First-principles data

HfSe₂ (space group Pa-3, cubic) by PBE+D3(BJ) -> energy of formation -1.05 eV/atom
BaCaMgTeO₆ (space group F-43m, cubic) by r2SCAN -> energy of formation -2.50 eV/atom
ScIrSi3 (space group I4mm) by LAK (remark: doubtful: it includes the strain energy of another functional's geometry) -> energy of formation -0.59 eV/atom
Cr₂Ga (space group I4/mmm, tetragonal) by LAK -> energy of formation 0.34 eV/atom
In₂GaP₂Bi (space group P3m1, trigonal) by r2SCAN+D3(BJ) (remark: doubtful: it includes the strain energy of another functional's geometry) -> energy of formation -0.24 eV/atom
Co7Ir3 (space group P3m1) by PBE -> energy of formation 0.05 eV/atom
Ga₂PN (space group Ima2, orthorhombic), C2 atomic arrangement by SCAN (remark: doubtful: it includes the strain energy of another functional's geometry) -> energy of formation -0.27 eV/atom
Sc₂Al₃BN₆ (space group Cm, monoclinic) by r2SCAN (remark: doubtful: it includes the strain energy of another functional's geometry) -> energy of formation -1.38 eV/atom
Zr₅FeAs₃ (space group P6₃/mcm, hexagonal) by PBE -> energy of formation -0.81 eV/atom
InGaAlN₃ (space group Cc, monoclinic) by PET-OMAD-S (machine-learned potential) -> energy of formation -0.70 eV/atom
GeZn2O3 (space group P3m1) by MACE-MPA-0 (machine-learned potential) -> energy of formation -1.31 eV/atom
PbBi2RuO6 (space group Pmm2) by SevenNet-0 (machine-learned potential) (remark: doubtful: it relaxed to a cell whose proportions differ from the given one's by over 8%) -> energy of formation -0.97 eV/atom